Calculated properties

r2SCAN meta-GGA predicts that GaZn3Ca4 [R-3m, #166] has an elastic shear modulus of 25.4 GPa, a Young's modulus (Y) of 62.4 GPa, a ν of 0.23, a mass density of 3.63 g/cc, a hydrostatic bulk modulus of 38.1 GPa and a universal anisotropy index A^U of 1.1.
r2SCAN meta-GGA predicts that CaP5 [P2_1/m, #11] has an elastic shear modulus of 28.7 GPa, a Young's modulus (Y) of 70.6 GPa, a ν of 0.23, a mass density of 2.61 g/cc, a hydrostatic bulk modulus of 35.6 GPa and a universal anisotropy index A^U of 1.7.
r2SCAN meta-GGA predicts that Al2Pd8S [C2/m, #12] has an elastic shear modulus of 36.0 GPa, a Young's modulus (Y) of 100 GPa, a ν of 0.39, a mass density of 9.55 g/cc, a hydrostatic bulk modulus of 153 GPa and a universal anisotropy index A^U of 1.2.
r2SCAN meta-GGA predicts that Sr4N2S [Cmcm, #63] has an elastic shear modulus of 29.2 GPa, a Young's modulus (Y) of 74.8 GPa, a ν of 0.28, a mass density of 4.20 g/cc, a hydrostatic bulk modulus of 56.4 GPa and a universal anisotropy index A^U of 0.23.
r2SCAN meta-GGA gives In4Ca5Ge [P4/mmm, #123] an elastic shear modulus of 21.9 GPa, a Young's modulus (Y) of 55.6 GPa, a ν of 0.27, a mass density of 4.45 g/cc, a hydrostatic bulk modulus of 39.6 GPa and a universal anisotropy index A^U of 2.7.
r2SCAN meta-GGA gives Cu3Ni2Ti2 [C2/m, #12] an elastic shear modulus of 61.4 GPa, a Young's modulus (Y) of 165 GPa, a ν of 0.34, a mass density of 7.73 g/cc, a hydrostatic bulk modulus of 170 GPa and a universal anisotropy index A^U of 2.5.
r²SCAN+U+rVV10 gives Na2Mn2(C2O4)(SO3)2·2H2O [C2/c, #15] an elastic shear modulus of 17.3 GPa, a Young's modulus (Y) of 46.9 GPa, a ν of 0.36, a mass density of 2.65 g/cc, a hydrostatic bulk modulus of 53.7 GPa and a universal anisotropy index A^U of 1.4.
r2SCAN meta-GGA gives half-Heusler PbAuDy an elastic shear modulus of 39.8 GPa, a Young's modulus (Y) of 103 GPa, a ν of 0.29, a mass density of 12.1 g/cc, a hydrostatic bulk modulus of 82.3 GPa and a universal anisotropy index A^U of 0.10.
r2SCAN meta-GGA gives GaZn3Au4 [I4/mmm, #139] an elastic shear modulus of 16.9 GPa, a Young's modulus (Y) of 48.5 GPa, a ν of 0.44, a mass density of 13.8 g/cc, a hydrostatic bulk modulus of 128 GPa and a universal anisotropy index A^U of 7.3.
r²SCAN+rVV10 predicts that C12H8Cl2MnN4 [P2_1/c, #14] has an elastic shear modulus of 5.1 GPa, a Young's modulus (Y) of 14.0 GPa, a ν of 0.36, a mass density of 1.79 g/cc, a hydrostatic bulk modulus of 16.4 GPa and a universal anisotropy index A^U of 3.3.
r2SCAN meta-GGA predicts that Mg23Al30 [R-3] has an elastic shear modulus of 20.5 GPa, a Young's modulus (Y) of 55.5 GPa, a ν of 0.35, a mass density of 2.27 g/cc, a hydrostatic bulk modulus of 62.3 GPa and a universal anisotropy index A^U of 0.29.
r2SCAN meta-GGA gives PdNiLa2 [P2_1/m, #11] an elastic shear modulus of 14.1 GPa, a Young's modulus (Y) of 39.4 GPa, a ν of 0.40, a mass density of 7.60 g/cc, a hydrostatic bulk modulus of 64.5 GPa and a universal anisotropy index A^U of 1.3.
r2SCAN meta-GGA gives SrPt2Zn3 [P6/mmm] an elastic shear modulus of 35.8 GPa, a Young's modulus (Y) of 96.4 GPa, a ν of 0.35, a mass density of 10.1 g/cc, a hydrostatic bulk modulus of 106 GPa and a universal anisotropy index A^U of 0.06.
r²SCAN+U predicts that Cu5Mn2O10 [P-1] has an elastic shear modulus of 37.9 GPa, a Young's modulus (Y) of 95.9 GPa, a ν of 0.26, a mass density of 4.94 g/cc, a hydrostatic bulk modulus of 60.7 GPa and a universal anisotropy index A^U of 1.5.
r2SCAN meta-GGA predicts that In4AgCa [Cmcm, #63] has an elastic shear modulus of 20.4 GPa, a Young's modulus (Y) of 54.1 GPa, a ν of 0.32, a mass density of 6.79 g/cc, a hydrostatic bulk modulus of 51.3 GPa and a universal anisotropy index A^U of 0.61.
r2SCAN meta-GGA predicts that Sc2CaS4 [Cmcm, #63] has an elastic shear modulus of 42.8 GPa, a Young's modulus (Y) of 108 GPa, a ν of 0.27, a mass density of 2.95 g/cc, a hydrostatic bulk modulus of 77.6 GPa and a universal anisotropy index A^U of 0.26.